delafossite PdCoO2 (R-3m) / CHGNet 0.3.0 (machine-learned potential) / cell volume per atom 10.8 Å3/atom
ordered Mg0.75Cd0.25S (Cmmm, #65) / HSEsol / calculated E_g (direct) 2.599 eV
NaLiO (F-43m, #216) / r2SCAN / cell volume per atom 11.3 Å3/atom
Ba2SrRuO6 (I4/m, #87), under biaxial strain of -0.5% in the (001) plane / PBEsol+DMFT (remark: not the ground state) / max. long-lived d moment (PM state) 1.380 Bohr magnetons / maximum short-time (τ = 0) d-shell moment 2.067 Bohr magnetons / mass enhancement m*/m 2.200
Ag3PS4 (Pmn2_1, #31) / PBEsol (remark: doubtful) / ε_∞ (isotropic average) 7.869 / n_avg (long-wavelength limit, mean over directions) 2.805
CaOsRuO6 (P312, #149) / LDA (remark: doubtful: it includes the strain energy of another functional's geometry) / heat of formation -1.82 eV atom⁻¹
TiMo7 (P4/mmm), -2% biaxial strain in the (001) plane / EAM (force field) / cell volume per atom 15.4 Å3/atom
BaPd (P6_3/mmc, #194) / PBEsol / cell volume per atom 29.6 Å3/atom
ordered In0.25Al0.75P0.5Sb0.5 (Cm, #8) / LAK (remark: doubtful: it includes the strain energy of another functional's geometry) / heat of formation -0.35 eV atom⁻¹
K2TlTaSe4 (I-42m, #121), under biaxial strain of -2.4% in the (001) plane / ωB97X / calculated E_g (direct) 7.341 eV
La6N2O2Se3S (Cm, #8) / r2SCAN / mass density 5.713 g cm⁻³ / nearest-neighbor distance averaged over all atoms 2.523 Å / unit-cell parameter a 16.21 Å / cell length b 4.141 Å / unit-cell edge length c 10.13 Å / lattice parameter β (conventional cell) 96.21 deg
GeSi5 (I-4m2), -2% uniaxial strain along [110] / PET-OMat-S (machine-learned potential) / cell volume per atom 20.7 Å3/atom
CsTl2InCl6 (R3) / PBEsol / elastic tensor component C13 13.05 GPa / elastic tensor component C33 15.82 GPa / elastic tensor component C44 5.75 GPa / ν_H 0.400 / aggregate compressional wave velocity V_P 2.236 km s⁻¹ / transverse sound velocity v_t of the polycrystalline aggregate 0.913 km s⁻¹
VF5 (Cc, #9), pressure: 0.5 GPa / rVV10 / lowest zone-centre optic mode frequency (negative when imaginary) 12.13 cm-1
Mg2Ge3 (Pnnm, #58) / PET-OMat-S (machine-learned potential) / bulk modulus K 50 GPa
Mg2GaBiO6 (R3) / GW (G0W0@HSE06) / calculated E_gap 3.45 eV
Al4NPAs2 (P-42m, #111), under biaxial strain of +2% in the (001) plane / PBEsol (remark: without LO-TO splitting) / highest phonon wavenumber at q = 0 (without LO–TO splitting) 484 cm-1
VPtGe (P2_1/m, #11), under biaxial strain of +1.5% in the (100) plane / r2SCAN / electronic density of states near the Fermi level (within about 0.2 eV) 0.525 states/eV per atom / elastic strain energy 5.197 meV per atom / average in-plane stress (tensile positive) 3.737 GPa
Mg2BeHg3Te6 (P3m1, #156) / r2SCAN+SOC / cell volume per atom 32.7 Å3/atom
Al2NP (R3m, #160) / SevenNet-l3i5 (machine-learned potential) / Hill shear modulus 35.98 GPa / Young's modulus (Voigt–Reuss–Hill average) 96.29 GPa / elastic tensor component C11 166.4 GPa / elastic tensor component C12 83.83 GPa / elastic tensor component C13 53.79 GPa / elastic tensor component C33 177.7 GPa
Ba2SnS3 (C2/c, #15) / MS2 (remark: doubtful: it includes the strain energy of another functional's geometry) / heat of formation -1.65 eV atom⁻¹
Ga4PAs2Sb (P-4m2) / PBEsol / lowest zone-centre optic mode frequency (negative when imaginary) 51.44 cm-1
Rb2ZrClI3Br2 (Cm, #8) / r2SCAN (remark: without LO-TO splitting) / highest phonon wavenumber at q = 0 (without LO–TO splitting) 298 cm-1
FeSi4 (Fmmm, #69) / LDA / electronic density of states near the Fermi level (within about 0.4 eV) 0.362 states/eV per atom